DFT results

Q: What does r2SCAN give for monoclinic InAl2Sb3(010) (Cc, monoclinic) (d_slab = 13.3 Å)?
A: The specific surface energy is 0.55 J/m2.

Task: estimate the MS-PBEl result for the (100) surface of NbW2 (Cmmm) (9.6 Å film).
Answer: density of states N(E) averaged over approximately EF ± 0.2 eV 0.852 states/eV per atom

Q: What does r2SCAN give for a neutral Ge vacancy defect (VGe) (site 1 of 3) in tetragonal Sr2MgPd3Ge4 (P-4m2, tetragonal) (vs. pure elements, 30 atoms/cell)?
A: The E_form is 0.99 eV.

Task: estimate the r2SCAN result for a neutral Cu-on-Se antisite (4-fold site) in CsCuZrSe3 (Cmcm) (36-atom cell).
Answer: calculated largest spacing between adjacent energy levels near the Fermi level 1.069 eV and calculated energy separation between the highest filled and lowest empty states 0.000 eV

Task: estimate the HSE06 result for a substitutional Li impurity at the Sn site (LiSn) in orthorhombic Ag2SnTiS4 (Pmn21, orthorhombic) (site fraction 1/4) (remark: doubtful: it includes the strain energy of another functional's geometry).
Answer: substitution energy E_sub -1.29 eV

Q: What does HSE06 give for rhombohedral Cd5SSe3Te(11-20) (R3m, rhombohedral) (d_slab = 6.5 Å)?
A: The specific surface energy is 0.31 J/m2.

Task: estimate the r2SCAN+SOC result for W substituting for V (site 1 of 2) in Ta2NbV2N5 (P3m1) (1 in 8).
Answer: density of states N(E) averaged over approximately EF ± 0.4 eV 0.107 states/eV per atom

Task: estimate the SOGGA result for tetragonal Sr2CuGe2O7(100) (P-421m, tetragonal) (d_slab = 4.1 Å) (remark: doubtful: it includes the strain energy of another functional's geometry).
Answer: specific surface energy 0.80 J/m2

Task: estimate the PET-OMAD-S (machine-learned potential) result for Se substituting for C (next to 4 Mo and 2 W) in WMoC2 (Imm2) (1 in 16).
Answer: substitution energy E_sub 2.84 eV

Q: What does r2SCAN+rVV10 give for orthorhombic RuNi5(010) (Pmmn, orthorhombic) (d_slab = 15.0 Å)?
A: The vacuum work function is 4.62 eV.

Task: estimate the vdW-DF3-opt1 result for orthorhombic Hf2ZrRu3Co3Al3 (Imm2, orthorhombic).
Answer: average volume per atom 14.2 Å³ per atom

Q: What does r2SCAN give for a substitutional S impurity at the Cr site (SCr) in monoclinic K2Cr2O7 (potassium dichromate(VI)) (C2/c, monoclinic) (site fraction 1/8)?
A: The substitution energy E_sub is 1.10 eV.